Calculated properties

| Formula | Space group | Theory | Result |
|---|---|---|---|
| Pt$_3$Ca$_2$Sb | R-3m | r²SCAN | magnitude of e²qQ/h at the Sb site 142 MHz; highest NQR transition frequency for Sb 42.6 MHz |
| GaMnSr$_2$O$_5$ | Ima2 | r²SCAN+U | magnitude of e²qQ/h at the Mn site 5.85 MHz; highest NQR transition frequency for Mn 1.75 MHz; V$_{zz}$ at the Ga nucleus -8.69 ×10²¹ V/m²; gallium electric field gradient (EFG) asymmetry parameter 0.30; magnitude of e²qQ/h at the Ga site 35.9 MHz; highest NQR transition frequency for Ga 18.2 MHz |
| VCuS$_2$ | P6$_3$/mmc | r²SCAN | magnitude of e²qQ/h at the V site 4.70 MHz; highest NQR transition frequency for V 0.945 MHz; V$_{zz}$ at the S nucleus 1.84 ×10²¹ V/m²; sulfur electric field gradient (EFG) asymmetry parameter 0.32; magnitude of e²qQ/h at the S site 3.08 MHz; highest NQR transition frequency for S 1.57 MHz |
| C$_5$H$_{11}$MnNO$_6$ | Cc | r²SCAN+U+rVV10 | magnitude of e²qQ/h at the Mn site 5.15 MHz; highest NQR transition frequency for Mn 1.36 MHz |
| BaH$_4$I$_2$O$_{10}$·2H$_2$O | C2/c | r²SCAN | magnitude of e²qQ/h at the I site 212 MHz; highest NQR transition frequency for I 59.7 MHz |
| V6GaSb | Pm-3 | r²SCAN | magnitude of e²qQ/h at the Ga site 0.852 MHz; highest NQR transition frequency for Ga 0.432 MHz; V$_{zz}$ at the Sb nucleus 0.54 ×10²¹ V/m²; antimony electric field gradient (EFG) asymmetry parameter 0.27; magnitude of e²qQ/h at the Sb site 7.12 MHz; highest NQR transition frequency for Sb 2.11 MHz |
| barium fluorotitanate (BaTiF$_6$) | R-3m | r²SCAN | magnitude of e²qQ/h at the Ti site 8.93 MHz; highest NQR transition frequency for Ti 1.91 MHz; V$_{zz}$ at the F nucleus 4.64 ×10²¹ V/m²; fluorine electric field gradient (EFG) asymmetry parameter 0.67 |
| BiZrHfSb | P-6m2 | r²SCAN+rVV10 | magnitude of e²qQ/h at the Zr site 12.6 MHz; highest NQR transition frequency for Zr 3.77 MHz; V$_{zz}$ at the Sb nucleus 3.72 ×10²¹ V/m²; antimony electric field gradient (EFG) asymmetry parameter 0.00; magnitude of e²qQ/h at the Sb site 48.8 MHz; highest NQR transition frequency for Sb 14.6 MHz |
| NbScS$_4$ | C2/m | r²SCAN+rVV10 | magnitude of e²qQ/h at the Nb site 53.7 MHz; highest NQR transition frequency for Nb 8.72 MHz |
| Bi$_2$AlNaCs$_2$ | Ibam | r²SCAN+rVV10 | magnitude of e²qQ/h at the Na site 2.30 MHz; highest NQR transition frequency for Na 1.15 MHz; V$_{zz}$ at the Al nucleus 0.25 ×10²¹ V/m²; aluminum electric field gradient (EFG) asymmetry parameter 0.15; magnitude of e²qQ/h at the Al site 0.882 MHz; highest NQR transition frequency for Al 0.263 MHz |
| C$_{16}$H$_{18}$BrNO$_2$ | P2$_1$ | r²SCAN+rVV10 | magnitude of e²qQ/h at the Br site 537 MHz; highest NQR transition frequency for Br 269 MHz |
| C$_{22}$H$_{18}$Br$_2$N$_2$O$_8$ | C2/m | r²SCAN+rVV10 | magnitude of e²qQ/h at the Br site 555 MHz; highest NQR transition frequency for Br 278 MHz |
| CuIn2PuO8 | P-1 | r²SCAN+U | magnitude of e²qQ/h at the In site 136 MHz; highest NQR transition frequency for In 20.9 MHz |
| A15 AlV$_3$ | - | r²SCAN | magnitude of e²qQ/h at the Al site 1.33 MHz; highest NQR transition frequency for Al 0.400 MHz |
| Ca2(SO4)(OH)2 | C2/c | r²SCAN | magnitude of e²qQ/h at the H site 0.295 MHz; highest NQR transition frequency for H 0.223 MHz; V$_{zz}$ at the S nucleus -1.03 ×10²¹ V/m²; sulfur electric field gradient (EFG) asymmetry parameter 0.77; magnitude of e²qQ/h at the S site 1.73 MHz; highest NQR transition frequency for S 0.945 MHz |
| MgTiWP$_3$O$_{12}$ | Cc | r²SCAN+U | magnitude of e²qQ/h at the Ti site 50.8 MHz; highest NQR transition frequency for Ti 10.7 MHz; V$_{zz}$ at the W nucleus -24.2 ×10²¹ V/m²; tungsten electric field gradient (EFG) asymmetry parameter 0.88 |